## MgO in Fm-3m, Li on Mg's site next to N on O's site, charge -1, spin 1/2, about C4v symmetry, nucleus: Mg with 5 O at 2.08 to 2.15 Å and 1 N at 2.10 Å, 2.1 Å from the atom with the most spin, mean of 4 alike
PBEsol on HSE06 geometries results
remark: the isotropic part lacks core polarization
isotropic hyperfine constant a(²⁵Mg): 3.62 MHz
²⁵Mg axial hyperfine parameter b (A∥ = a + 2b): -0.19 MHz

## 4H-carborundum, substitutional Mg on the Si site complexed with an interstitial O atom, 4H polytype, charge -1, spin 1/2, on the quasi-cubic site of Si, about Cs symmetry, nucleus: Mg with 1 O at 1.94 Å and 4 C at 2.05 to 2.34 Å, part of the defect, 2.34 Å from the atom with the most spin
r2SCAN on HSE06 geometries results
remark: the isotropic part lacks core polarization
isotropic hyperfine constant a(²⁵Mg): 2.41 MHz
²⁵Mg axial hyperfine parameter b (A∥ = a + 2b): -0.33 MHz